Task: estimate the PBE result for K3RbNi2O4 [Amm2] (remark: doubtful).
Answer: reciprocal of the direction-averaged inverse hole effective mass 1.737 m₀

Q: What does optB88-vdW give for Mg2GeSiN4 [Pc]?
A: The reciprocal of the direction-averaged inverse hole effective mass is 1.596 m₀.

Task: estimate the PBE result for Ag3NbO4 [C2/c].
Answer: reciprocal of the direction-averaged inverse hole effective mass 1.571 m₀

Q: What does PBE give for Na4O12I3Br [R3] (remark: doubtful)?
A: The reciprocal of the direction-averaged inverse hole effective mass is 2.694 m₀.